Formula & Space group & Case & Theory & Remark & Result & experiment \\
\hline
tetragonal PbAgTeF & P4/nmm, tetragonal & under 6 GPa pressure & r2SCAN & - & average volume per atom 20.7 Å³/atom & - \\
trigonal ordered Hf$_{0.5}$Ti$_{0.5}$S$_{2}$ & P$\bar{3}$m1, trigonal & - & rev-vdW-DF2 & - & average volume per atom 20.2 Å³/atom & - \\
L12 Ir$_{3}$Ti & - & -2% biaxial strain parallel to (111) & PBEsol & - & average DOS within approximately ±0.2 eV of the Fermi level 0.635 states/eV per atom; Fermi-surface average of v$_{F}$ 5.126 10⁵ m/s; energy difference ΔE with respect to the unstrained lattice 28.43 meV atom⁻¹; average in-plane stress (σ$_{xx}$ + σ$_{yy}$)/2 (tensile > 0) -17.00 GPa & - \\
Ba2HgO2Br2 & C2/m & +2.4% uniaxial strain along [001], other dimensions held & DSH & - & calculated direct band gap 6.411 eV & - \\
trigonal Cd$_{4}$Hg$_{2}$SeTe$_{5}$ & P3m1, trigonal & - & Stillinger-Weber (force field) & - & average volume per atom 32.9 Å³/atom & - \\
B20 MnSi & - & - & HSE06 & - & net spin moment 1.28 μB per atom & saturation moment per atom 0.2 μB (below Curie temperature) \\
monoclinic Pd$_{8}$V$_{3}$Nb & C2/m, monoclinic & - & LDA & doubtful: it includes the strain energy of another functional's geometry & formation enthalpy -0.33 eV/atom & - \\
rhombohedral Sc$_{2}$SiS & R$\bar{3}$m, rhombohedral & - & MS-B86bl & doubtful: it includes the strain energy of another functional's geometry & formation enthalpy -1.25 eV/atom & - \\
LaCo2Ga2B & P4/mmm & +2.25% shear strain between [100] and [001] & r2SCAN & - & lowest ω$_{opt}$(Γ) (< 0 if imaginary) 110.6 cm^-1 & - \\
orthorhombic Cu$_{2}$GeTe$_{3}$ & Imm2, orthorhombic & - & HSE06 & - & formation enthalpy -0.19 eV/atom & Cu2GeTe3 (phase not stated): formation enthalpy -92 kJ/mol (298 K, EMF) \\
tetragonal Al$_{4}$W$_{2}$La & I4/mmm, tetragonal & - & MACE-MPA-0 (machine-learned potential) & - & shear modulus (VRH average) 74.01 GPa; Hill-averaged Young's modulus 190.1 GPa; elastic stiffness constant C$_{11}$ 218.9 GPa; elastic stiffness constant C$_{12}$ 99.94 GPa; elastic stiffness constant C$_{13}$ 89.13 GPa; elastic stiffness constant C$_{33}$ 350.6 GPa & - \\
monoclinic Hg$_{3}$ZnMg$_{2}$Se$_{3}$Te$_{3}$ & Cm, monoclinic & - & HSE06 & - & formation enthalpy -0.66 eV/atom & - \\
rhombohedral NiV$_{3}$Hf$_{2}$ & R$\bar{3}$m, rhombohedral & - & PET-OMat-S (machine-learned potential) & - & shear modulus (VRH average) 55.72 GPa; Hill-averaged Young's modulus 147.9 GPa; elastic stiffness constant C$_{11}$ 197.5 GPa; elastic stiffness constant C$_{12}$ 105.8 GPa; elastic stiffness constant C$_{13}$ 110.1 GPa; elastic stiffness constant C$_{33}$ 239.8 GPa & - \\
monoclinic Cu$_{4}$NiCo & P2/m, monoclinic & - & PBEsol+DMFT & - & largest persistent d-electron local moment in the paramagnet 1.167 Bohr magnetons; largest instantaneous d-electron local moment 1.684 Bohr magnetons; effective mass enhancement 2.965 & - \\
monoclinic Sc$_{2}$Se$_{3}$ & C2/m, monoclinic & - & r2SCAN+D3(BJ) & doubtful & static relative permittivity 19.4 & - \\
Nb2W5 & R-3m & +1% biaxial strain in the (0001) plane, other dimensions held & LDA & - & average DOS within approximately ±0.2 eV of the Fermi level 0.405 states/eV per atom & - \\
orthorhombic CuV$_{5}$ & Cmmm, orthorhombic & - & HSE06 & - & average DOS within approximately ±0.2 eV of the Fermi level 0.674 states/eV per atom & - \\
cubic ScLa$_{3}$O & Pm$\bar{3}$m, cubic & - & HSE06 & - & calculated band gap 0.00 eV & - \\
rhombohedral NiCo$_{3}$Te$_{8}$ & R$\bar{3}$, rhombohedral & - & vdW-DF-cx & - & calculated band gap 0.00 eV & - \\
orthorhombic SiTe$_{2}$ & Ibam, orthorhombic & biaxially strained by +1.5% in the (001) plane, cell otherwise fixed & vdW-DF3-opt1 & without LO-TO splitting & highest-frequency Γ mode without LO–TO splitting 394 cm^-1 & - \\
monoclinic SnCaSr$_{2}$TeSe$_{3}$ & Pm, monoclinic & - & PBEsol & - & static relative permittivity 23.9 & - \\
monoclinic ordered In$_{0.25}$Ga$_{0.25}$Al$_{0.5}$Sb$_{0.75}$As$_{0.25}$ & Cm, monoclinic & - & r2SCAN & doubtful: the gap is so narrow that the bands may be inverted & electron effective mass 0.04 m_0 & - \\
rhombohedral In$_{6}$Cd$_{3}$SrO$_{12}$Te & R3m, rhombohedral & - & r2SCAN & - & density ρ 4.966 g/cm^3; mean nearest-neighbor separation 2.112 angstrom; a 13.91 angstrom; cell parameter along the c axis 8.586 angstrom; Sr–neighbour distance averaged over the 3 closest atoms 2.358 angstrom; Cd–neighbour distance averaged over the 3 closest atoms 2.201 angstrom & - \\
KO2Cl & Cmcm & - & LDA & - & average electronic part of the relative permittivity 2.664; directionally averaged long-wavelength refractive index 1.632 & - \\